DFT results

Within r²SCAN+rVV10, C₁₉H₁₁Cl₂MnN₃ in P1̄ is found to have a shortest C–H distance of 1.08 angstrom, a shortest C–N distance of 1.32 angstrom, a smallest carbon–carbon separation d_min of 1.36 angstrom, a shortest Mn–N distance of 2.16 angstrom and a shortest Mn–Cl distance of 2.32 angstrom.